transition-state theory on RPBE//r²SCAN+rVV10 predicts that the etch step (*O)3SiF + HF(g) + MeOH(g) → (*O)2SiF2 + *OH + CH3OH(g) (HF breaking the Si-O back bond, with MeOH as the proton's relay) on amorphous SiO$_{2}$ surface bearing 4.1 OH per square nanometer (Si site with initial bond lengths Si-F 1.58 Å and Si-O 1.60, 1.61, 1.63 Å, breaking the 1.63 Å bond, 1.45 nm² cell) (remark: r2SCAN+rVV10 missed its lab check on barriers; one patch of a glass that a learned potential made; one site of one small amorphous model; the reference surface relaxed to a lower form; the surface is metastable, as it has a lower form) has a log10 of the rate constant in s⁻¹ for reaction from the adsorbed state at 25 °C of -3.3, a log10 of the rate constant in s⁻¹ for reaction from the adsorbed state at 250 °C of 3.2 and a log10 of the rate constant in s⁻¹ for reaction from the adsorbed state at 600 °C of 6.6.